Simulation summary

Within ωB97M-V/SMD//B3LYP-D4, the transition state in the aqueous cleavage of the Ge-H bond of Ge(GeH3)(SiH3)2-H (a cluster model of SiGe) by water (3 further explicit waters, in pure water, direct path with no adduct; at this point: Ge-O forms, Ge-H breaks and H transfer) is found to have a Ge-H Wiberg bond order (bond to the leaving group) of 0.50, a partial charge on the central Ge from IAO population analysis of 0.19 e, an IAO charge q(H) of the leaving atom of -0.30 e and a Wiberg bond order (WBO) of the forming germanium–oxygen bond of 0.37.